Q: What does r2SCAN give for CaPdAuGe (calcium palladium gold germanide) [No. 129]?
A: The plasma energy ħω_p is 4.58 eV, the rms Fermi velocity ⟨v_F²⟩^(1/2) is 6.11 ×10⁵ m/s, the electrical resistivity times electron MFP is 15.1 ×10⁻¹⁶ Ω m², the lowest plasma frequency ωp is 4.26 eV, the maximum Drude plasma frequency is 5.16 eV and the resistivity–mean free path product along the best axis is 13.7 ×10⁻¹⁶ Ω m².

Q: What does r2SCAN give for BaNbF6 (barium niobium fluoride) [No. 12]?
A: The average spin moment ms per Nb site including the moments it induces is 1 μB.

Q: What does r2SCAN give for Sc4CoSb [C2/c]?
A: The magnitude of the spin contribution to the cobalt magnetic moment in the presence of SOC is 0.24 μB and the net spin moment μS from a spin-orbit calculation is 0.35 μB per formula unit.

Q: What does r2SCAN give for Y2IrSe (yttrium iridium selenide) [No. 166]?
A: The EFG tensor eigenvalue Vzz for Y is -2.78 ×10²¹ V/m², the Y-site field-gradient asymmetry parameter is 0.00, the EFG tensor eigenvalue Vzz for Se is 3.79 ×10²¹ V/m² and the Se-site field-gradient asymmetry parameter is 0.00.

Task: estimate the r2SCAN result for ordered LaAu2In0.5Al1.5 [No. 115].
Answer: imaginary part of the dielectric constant due to interband transitions at 3 eV 7.6 and imaginary part of the dielectric constant due to interband transitions at 5 eV 7.9

Q: What does r2SCAN give for LaMnOSe2 [No. 12]?
A: The La 5d PDOS per atom integrated over occupied states is 1.3, the normalized first moment of the occupied La 5d projected density of states about EF is -3.85 eV, the La 4f PDOS per atom integrated over occupied states is 0.2, the normalized first moment of the occupied La 4f projected density of states about EF is -2.98 eV, the Mn 3d PDOS per atom integrated over occupied states is 5.2 and the normalized first moment of the occupied Mn 3d projected density of states about EF is -3.63 eV.

Q: What does r2SCAN + SOC give for the Ti-Mn-Co compound Ti2MnCo [No. 123]?
A: The Ti orbital magnetic moment (spin quantization axis along c) is -0.004 μB, the Co orbital magnetic moment (spin quantization axis along c) is 0.033 μB, the Ti orbital magnetic moment (spin quantization axis along a) is -0.005 μB and the Co orbital magnetic moment (spin quantization axis along a) is 0.031 μB.

Task: estimate the r2SCAN result for the Hf-Pt-Zn compound HfPt5Zn2 [No. 139] (remark: metallic, and in good metals electrons carry most of the heat).
Answer: K/G 2.55, longitudinal elastic wave velocity (vl) 4.35 km/s, transverse acoustic velocity 2.21 km/s, average speed of sound 2.48 km/s, Debye temperature (ΘD) 298 K and κph,min 0.80 W/mK

Task: estimate the r2SCAN+rVV10 result for Cu2Cd3Br8 (copper cadmium bromide) [No. 12].
Answer: hole effective mass along the b axis 1.4 m₀, hole effective mass at 2 degrees from the crystallographic c direction 3.9 m₀ and hole effective mass at 2° from the normal to the bc plane 38 m₀

Task: estimate the r2SCAN+rVV10 result for LiAgTeCl6 [P-31c].
Answer: EFG tensor eigenvalue Vzz for Li -0.009 ×10²¹ V/m², Li-site field-gradient asymmetry parameter 0.00, absolute value of the nuclear quadrupole coupling constant of lithium 0.0088 MHz, highest-frequency Li NQR line 0.0044 MHz, EFG tensor eigenvalue Vzz for Ag -0.99 ×10²¹ V/m² and Ag-site field-gradient asymmetry parameter 0.00

Q: What does r2SCAN give for V5Si3N [No. 193]?
A: The E_f is -0.78 eV atom⁻¹.

Task: estimate the r2SCAN+rVV10 result for BiPt2Te3 [P-3m1].
Answer: elastic modulus c11 132 GPa, elastic modulus c12 54.3 GPa, elastic modulus c13 39.6 GPa, elastic modulus c33 67.3 GPa, elastic modulus c44 32.1 GPa and elastic modulus c14 12.4 GPa

Q: What does r2SCAN+rVV10 give for KTlCd2Cl6 (potassium thallium cadmium chloride) [No. 15]?
A: The EFG tensor eigenvalue Vzz for Cd is -9.35 ×10²¹ V/m² and the Cd-site field-gradient asymmetry parameter is 0.82.

Task: estimate the r2SCAN result for Ag2Cr2RhS6 [C2/m].
Answer: mean Bader charge on silver atoms 0.39 e, mean Bader charge on chromium atoms 1.41 e, mean Bader charge on rhodium atoms 0.64 e and mean Bader charge on sulfur atoms -0.71 e

Task: estimate the r2SCAN result for the La-Mg-In compound La3Mg4In4 [No. 71].
Answer: modulus of rigidity 37.2 GPa, Young's modulus E 89.6 GPa, Poisson's ratio ν 0.20, theoretical density 5.36 g/cm^3, B 50.1 GPa and AU 0.41

Q: What does r2SCAN give for Zr3AuZn3 [Imm2]?
A: The first-neighbor distance r(Zn–Zn) is 2.51 Å, the shortest Au–Zn bond length is 2.56 Å and the shortest Zr–Zn bond length is 2.88 Å.